With r2SCAN shifted to the HSE06 gap + spin-orbit coupling, we obtain for BrI2Rb3 [P-3m1, No. 164] a refractive index at 589 nm (across c) of 1.70 and a refractive index at 589 nm (along c) of 1.71.
With r2SCAN shifted to the HSE06 gap, we obtain for O6TaTeTl [P312, No. 149] a refractive index at 589 nm (across c) of 2.03 and a refractive index at 589 nm (along c) of 1.97.
With r2SCAN+U shifted to the HSE06 gap, we obtain for Ba5Ni4O21Y8 [I4/m, No. 87] a refractive index at 589 nm (across c) of 2.04 and a refractive index at 589 nm (along c) of 2.02.
With r2SCAN+U+rVV10 shifted to the HSE06 gap, we obtain for F7Mn2 [C2/c, No. 15] a refractive index at 589 nm (at 39° from c) of 0.01, a refractive index at 589 nm (at 40° from a) of 1.81 and a refractive index at 589 nm (at 30° from b) of 1.83.
Calculations on I6PbTl4 [Pbam, No. 55] with r2SCAN+rVV10 shifted to the HSE06 gap yield a refractive index at 589 nm (along a) of 2.75, a refractive index at 589 nm (along b) of 2.77 and a refractive index at 589 nm (along c) of 2.74.
Calculations on AsCsF6Fe [C2, No. 5] with r2SCAN+U shifted to the HSE06 gap yield a refractive index at 589 nm (along b) of 1.51, a refractive index at 589 nm (at 16° from c) of 1.54 and a refractive index at 589 nm (at 14° from a) of 1.59.
Calculations on K3O6PaSn2 [P-3m1, No. 164] with r2SCAN shifted to the HSE06 gap yield a refractive index at 589 nm (across c) of 2.09 and a refractive index at 589 nm (along c) of 1.96.
Calculations on C11H14BrNO3 [P21, No. 4] with r2SCAN+rVV10 shifted to the HSE06 gap yield a refractive index at 589 nm (nearly perpendicular to the bc plane) of 1.61, a refractive index at 589 nm (along b) of 1.65 and a refractive index at 589 nm (at 6° from c) of 1.70.